First-principles data

formula  symmetry  theory  wavelength (dip in reflectance) [nm]  reflectance (dip in reflectance) [%]
CaSc₃Al₈  P3m1, no. 156  r²SCAN  440  54
YSc2Au  Immm  r²SCAN  630  50
SrY₄Au₅  P4/mmm, no. 123  r²SCAN  460  29
Mg2Au4Al3  Cmce  r²SCAN  460  58